Calculated properties

Crystal	Symmetry	System	lab value	Functional	Remark	Theoretical E_g [eV]
Ti4Ta4CrMo	P-1	-1.2% biaxial strain in the (001) plane	-	DFT-PBEsol	-	0.00
hexagonal LiSrAs	P63/mmc, no. 194	-	-	HSE03	-	1.73
tetragonal MgLaGa2	P4/mmm, no. 123	-	-	DFT (LDA)	-	0.00
W3TaRh2	Fmm2	-	-	WC	-	0.00
trigonal PbSn2SSe2	P-3m1, no. 164	-	-	DFT-PBEsol	-	0.00
CuAu-ordered CuAlSe2	P-4m2	-	CuAlSe2 (chalcopyrite, I-42d): band gap 2.65 eV (110 K, direct)	HSEsol+SOC	-	1.98
trigonal Ca2BaTe3	P-3m1, no. 164	in the unit cell of Ca2PbTe3	-	DD-r2SCANH	-	2.29
monoclinic TiCu	P21/m, no. 11	in the unit cell of TiPt	-	DFT (LDA)	-	0.00
tetragonal K2MgGeSe4	I-42m, no. 121	-	-	DFT-HSE06	-	2.96
cubic Ta3W5	Im-3m, no. 229	-	-	DFT-HSE06	-	0.00
tetragonal LaMnGa	P4/nmm, no. 129	-	-	PBEsol+DMFT	not the ground state	0.00
trigonal YAl2Ge2	P-3m1, no. 164	-	-	DFT-HSE06	-	0.00
orthorhombic Ca2Pt5AuAl4	Cmmm, no. 65	+1.5% uniaxial deformation along [001]	-	DFT-HSE06	-	0.00
cubic CaSiO3 perovskite	-	-	-	B1WC	-	5.79
tetragonal ScGa5N6	P-4m2, no. 115	-	-	TASK	-	2.81
Zn2SSe	R3m	-	-	DFT (LDA)	-	1.23